transition-state theory on optB88-vdW//r2SCAN+rVV10 predicts that the reaction [C6H5S]* + Hf(NMe2)4 → NMe2* + [C6H5S]Hf(NMe2)3 (Hf(NMe2)4 = tetrakis(dimethylamido)hafnium) at a full inhibitor layer of benzenethiol (bound by PhSH → C6H5S* + ½ H2; 5.4 per nm²), less one molecule per cell, on bare (111) face of copper (1.48 nm² cell, gas at 10 Pa) (remark: not checked against measurements; a higher saddle may lie on the way; an inhibitor lifts off the surface, over an unknown barrier; from a constrained structure, not a true saddle; with estimated vibrations) has an Arrhenius Ea of the reaction from the adsorbed state at 250 °C of 2.01 eV, a log10(k/s⁻¹) from the adsorbed state at 250 °C of -9.5, a log10 kr (reverse reaction, kr in s⁻¹) at 250 °C of 5.9 and a log10 of the fraction of impinging molecules that react at 250 °C of -21.6. transition-state theory on rev-vdW-DF2//r2SCAN+rVV10 predicts that the reaction O-H* + AlMe3 → O-AlMe2* + CH4 (AlMe3 = trimethylaluminium) at a full inhibitor layer of aniline (bound by aniline + OH* → C6H6N* + H2O; 4.5 per nm²) on amorphous Al₂O₃ with 7.2 OH/nm² (1.11 nm² cell, gas at 10 Pa) (remark: not checked against measurements; one patch of a glass that a learned potential made; the slab has a lower form; with estimated vibrations) has an Arrhenius Ea of the reaction from the adsorbed state at 250 °C of 1.15 eV, a log10(k/s⁻¹) from the adsorbed state at 250 °C of 2.0, a log10 kr (reverse reaction, kr in s⁻¹) at 250 °C of -1.0 and a log10 of the fraction of impinging molecules that react at 250 °C of -15.8. transition-state theory on r2SCAN+rVV10 gives the reaction O-[C3H9Si]* + MoO2Cl2 → O-MoOCl2(O[C3H9Si])* at a full inhibitor layer of (dimethylamino)trimethylsilane (bound by SiMe3(NMe2) + H* → SiC3H9* + C2H7N; 3.4 per nm²) on amorphous TiO₂ with 4.1 OH/nm² (1.46 nm² cell, gas at 10 Pa) (remark: not checked against measurements; one patch of a glass that a learned potential made; with estimated vibrations) an Arrhenius Ea of the reaction from the adsorbed state at 400 °C of 1.17 eV, a log10 of the forward prefactor in s⁻¹ at 400 °C, with the adsorbed state as the initial state of 11.7, a log10(k/s⁻¹) from the adsorbed state at 400 °C of 2.9, a log10 kr (reverse reaction, kr in s⁻¹) at 400 °C of 2.7 and a log10 of the gross forward rate per site in s⁻¹ at 400 °C, not corrected for the reverse reaction of -7.0. transition-state theory on HSE06-D3(BJ)//r2SCAN+rVV10 predicts that the reaction [C2H3O2]* + HfCl4 → Cl* + [C2H3O2]HfCl3* at a full inhibitor layer of acetic acid (bound by AcOH + OH* → C2H3O2* + H2O; 5.7 per nm²) on wurtzite CoO(0001) with 5.7 bridging OH per nm² (a model of cobalt's native oxide) (1.40 nm² cell, gas at 10 Pa) (remark: not checked against measurements; a higher saddle may lie on the way; an unconfirmed saddle; with estimated vibrations) has an Arrhenius Ea of the reaction from the adsorbed state at 250 °C of 0.20 eV, a log10(k/s⁻¹) from the adsorbed state at 250 °C of 11.2 and a log10 of the gross forward rate per site in s⁻¹ at 250 °C, not corrected for the reverse reaction of 2.2. transition-state theory on HSE06-D3(BJ)//r2SCAN+rVV10 gives the reaction aniline → NHPh* + H* (by N-H scission, opening one of the surface's Si-O bonds) on methylated amorphous SiO₂ with 2.8 × 10¹⁴ Si-CH₃/cm² and 1.4 × 10¹⁴ OH/cm² (SiOCH model) (1.45 nm² cell, gas at 10 Pa) (remark: r2SCAN+rVV10 missed its lab check on sticking probabilities; one patch of a glass that a learned potential made; the slab may have a lower form) an Arrhenius Ea of the reaction from the adsorbed state at 250 °C of 1.39 eV, a log10(k/s⁻¹) from the adsorbed state at 250 °C of -1.2, a log10 kr (reverse reaction, kr in s⁻¹) at 250 °C of 2.9 and a log10 of the gross forward rate per site in s⁻¹ at 250 °C, not corrected for the reverse reaction of -5.4. transition-state theory on HSE06-D3(BJ)//r2SCAN+rVV10 predicts that the reaction [C5H9O2]* + Ru(EtCp)2 → EtCp* + [C5H9O2]Ru(EtCp) (Ru(EtCp)2 = bis(ethylcyclopentadienyl)ruthenium) at a full inhibitor layer of pivalic acid (bound by tBuCOOH + NH2* → C5H9O2* + NH3; 3.4 per nm²) on amorphous Si₃N₄ film surface with NH₂ and NH site densities of 4.3 and 4.3 nm⁻², respectively (1.16 nm² cell, gas at 10 Pa) (remark: not checked against measurements; from a constrained structure, not a true saddle; its edge-sharing tetrahedra may be unusually reactive; one patch of a glass that a learned potential made; other bonds change too; the slab has a lower form; with estimated vibrations) has an Arrhenius Ea of the reaction from the adsorbed state at 250 °C of 9.79 eV, a log10(k/s⁻¹) from the adsorbed state at 250 °C of -81.4 and a log10 of the fraction of impinging molecules that react at 250 °C of -94.6. transition-state theory on optB88-vdW//r2SCAN+rVV10 gives the reaction Ru(EtCp)2 → C14H17Ru* + H* (by C-H scission, and then H2O leaves to the gas; Ru(EtCp)2 = bis(ethylcyclopentadienyl)ruthenium) at a full inhibitor layer of bis(dimethylamino)dimethylsilane (bound by SiMe2(NMe2)2 + H* → SiC4H12N* + C2H7N; 1.4 per nm²) on Cu₂O(100) with 5.6×10¹⁴ cm⁻² bridging OH (copper native oxide model) (1.43 nm² cell, gas at 10 Pa) (remark: not checked against measurements; with estimated vibrations) an Arrhenius Ea of the reaction from the adsorbed state at 250 °C of 1.50 eV, a log10(k/s⁻¹) from the adsorbed state at 250 °C of -1.5, a log10 kr (reverse reaction, kr in s⁻¹) at 250 °C of 10.5, an Arrhenius activation energy for product desorption into the gas phase at 250 °C of 0.61 eV, a log10 k_des (k_des in s⁻¹) for the gaseous product at 250 °C of 10.6 and a log10 of the fraction of impinging molecules that react at 250 °C of -11.3. transition-state theory on r2SCAN+rVV10 gives the reaction [C4H10O3P]* + Ru(tmm)(CO)3 → [C4H10O3P]Ru(tmm)(CO)2* + CO (Ru(tmm)(CO)3 = tricarbonyl(trimethylenemethane)ruthenium) at a full inhibitor layer of butylphosphonic acid (bound by BuPO3H2 → PC4H10O3* + ½ H2; 5.9 per nm²), less one molecule per cell, on bare (110) face of molybdenum (1.54 nm² cell, gas at 10 Pa) (remark: not checked against measurements; from a constrained structure, not a true saddle; the reference layer relaxed to a lower form; with estimated vibrations) an Arrhenius Ea of the reaction from the adsorbed state at 250 °C of 5.06 eV, a log10 of the forward prefactor in s⁻¹ at 250 °C, with the adsorbed state as the initial state of 10.8, a log10(k/s⁻¹) from the adsorbed state at 250 °C of -38.0 and a log10 of the fraction of impinging molecules that react at 250 °C of -52.8. transition-state theory on r2SCAN+rVV10 gives the reaction O-H* + Mo(NtBu)2(NMe2)2 → O-Mo(NtBu)2(NMe2)* + HNMe2 (Mo(NtBu)2(NMe2)2 = bis(tert-butylimido)bis(dimethylamido)molybdenum) on hydroxylated monoclinic ZrO2(-111), with 4.5 bridging OH per nm² (1.33 nm² cell, gas at 10 Pa) (remark: this method missed its lab check on sticking probabilities; a lower path may exist; includes a rearrangement of the surface) an Arrhenius Ea of the reaction from the adsorbed state at 250 °C of 0.58 eV, a log10 of the forward prefactor in s⁻¹ at 250 °C, with the adsorbed state as the initial state of 13.2 and a log10(k/s⁻¹) from the adsorbed state at 250 °C of 7.5. transition-state theory on optB88-vdW//r2SCAN+rVV10 predicts that the reaction RuO4 → RuO3* + O* at a full inhibitor layer of pivalic acid (bound by tBuCOOH → C5H9O2* + ½ H2; 3.8 per nm²) on bare (0001) face of ruthenium (1.57 nm² cell, gas at 10 Pa) (remark: not checked against measurements; from a constrained structure, not a true saddle; its electronic state is in doubt; the inhibitors move aside, over an unknown barrier; with estimated vibrations) has an Arrhenius Ea of the reaction from the adsorbed state at 250 °C of 0.08 eV, a log10(k/s⁻¹) from the adsorbed state at 250 °C of 12.4, a log10 kr (reverse reaction, kr in s⁻¹) at 250 °C of 4.9 and a log10 of the fraction of impinging molecules that react at 250 °C of 0.0. transition-state theory on r2SCAN+rVV10 predicts that the reaction O-H* + MoCl5 → O-MoCl4* + HCl at a full inhibitor layer of 3-hexyne (bound by hexyne + H* → C6H11*; 2.5 per nm²), less one molecule per cell, on amorphous HfO₂ with 6.7 OH/nm² (1.19 nm² cell, gas at 10 Pa) (remark: not checked against measurements; from a constrained structure, not a true saddle; one patch of a glass that a learned potential made; the true top may be higher; with estimated vibrations) has an Arrhenius Ea of the reaction from the adsorbed state at 400 °C of 0.37 eV, a log10 of the forward prefactor in s⁻¹ at 400 °C, with the adsorbed state as the initial state of 12.9, a log10(k/s⁻¹) from the adsorbed state at 400 °C of 10.1 and a log10 of the fraction of impinging molecules that react at 400 °C of 0.0. transition-state theory on r2SCAN+rVV10 predicts that the reaction Hf(NMe2)4 → C8H23HfN4* + H* (by C-H scission, on the surface's metal atoms; Hf(NMe2)4 = tetrakis(dimethylamido)hafnium) at a full inhibitor layer of pyridine (bound by pyridine → C5H4N* + ½ H2; 4.5 per nm²), less one molecule per cell, on clean (100) surface of TiN (1.78 nm² cell, gas at 10 Pa) (remark: not checked against measurements; a higher saddle may lie on the way; its electronic state is in doubt; with estimated vibrations) has an Arrhenius Ea of the reaction from the adsorbed state at 250 °C of 2.21 eV, a log10 of the forward prefactor in s⁻¹ at 250 °C, with the adsorbed state as the initial state of 7.8 and a log10(k/s⁻¹) from the adsorbed state at 250 °C of -13.5. transition-state theory on r2SCAN+rVV10 predicts that the reaction MoCl5 → MoCl4* + Cl* at a full inhibitor layer of acetylacetone (enol) (bound by Hacac → C5H7O2* + H*; 2.6 per nm²) on bare C54 TiSi₂(001) surface (1.57 nm² cell, gas at 10 Pa) (remark: not checked against measurements; an unconfirmed saddle; each molecule is taken to wait as the bound ion; the adsorbed precursor is ionized, so this holds only at about one per cell; the inhibitors move aside, over an unknown barrier; the slab has a lower form; with estimated vibrations) has an Arrhenius Ea of the reaction from the adsorbed state at 400 °C of 0.16 eV, a log10 of the forward prefactor in s⁻¹ at 400 °C, with the adsorbed state as the initial state of 10.7, a log10(k/s⁻¹) from the adsorbed state at 400 °C of 9.5 and a log10 of the gross forward rate per site in s⁻¹ at 400 °C, not corrected for the reverse reaction of 4.1. transition-state theory on r2SCAN+rVV10 predicts that the reaction MoF6 → MoF5* + F* on W(110), with half a layer of O in threefold hollows (2×1) (1.13 nm² cell, gas at 10 Pa) (remark: this method missed its lab check on sticking probabilities; includes a rearrangement of the surface) has an Arrhenius Ea of the reaction from the adsorbed state at 250 °C of 0.09 eV, a log10 of the forward prefactor in s⁻¹ at 250 °C, with the adsorbed state as the initial state of 12.7, a log10(k/s⁻¹) from the adsorbed state at 250 °C of 11.9 and a log10 of the gross forward rate per site in s⁻¹ at 250 °C, not corrected for the reverse reaction of 4.2. transition-state theory on rev-vdW-DF2//r2SCAN+rVV10 predicts that the reaction Si-H* + PCl3 → Si-Cl* + PHCl2 on Si(100)-(2×1):H with one H per dimer atom (1.18 nm² cell, gas at 10 Pa) (remark: this method missed its lab check on sticking probabilities) has an Arrhenius Ea of the reaction from the adsorbed state at 250 °C of 1.08 eV, a log10(k/s⁻¹) from the adsorbed state at 250 °C of 2.1, a log10 kr (reverse reaction, kr in s⁻¹) at 250 °C of -2.7 and a log10 of the fraction of impinging molecules that react at 250 °C of -11.7. transition-state theory on r2SCAN+rVV10 predicts that the reaction O-H* + HfCp2Me2 → O-Hf(C5H5)2Me* + CH4 (HfCp2Me2 = bis(cyclopentadienyl)dimethylhafnium) on amorphous Ta₂O₅ with 4.7 OH/nm² (1.27 nm² cell, gas at 10 Pa) (remark: this method missed its lab check on sticking probabilities; one patch of a glass that a learned potential made; the saddle covers only part of the step; the slab has a lower form) has an Arrhenius Ea of the reaction from the adsorbed state at 250 °C of 0.32 eV, a log10 of the forward prefactor in s⁻¹ at 250 °C, with the adsorbed state as the initial state of 12.5, a log10(k/s⁻¹) from the adsorbed state at 250 °C of 9.4, a log10 kr (reverse reaction, kr in s⁻¹) at 250 °C of -9.6 and a log10 of the fraction of impinging molecules that react at 250 °C of 0.0.